First-principles data

According to MACE-MPA-0+D3(BJ) (machine-learned potential), Mo2 S7 Se1 W2 (Pm) (-1% biaxial strain in the (001) plane) has an elastic strain energy of 3.817 meV atom⁻¹ and a mean in-plane stress (negative in compression) of -3.455 GPa. According to MACE-MPA-0+D3(BJ) (machine-learned potential), Al1 Ga1 In2 O6 (R3) (+3% uniaxial strain along [11-20]) has an elastic strain energy of 7.345 meV atom⁻¹ and a uniaxial stress (tension positive) of 7.343 GPa.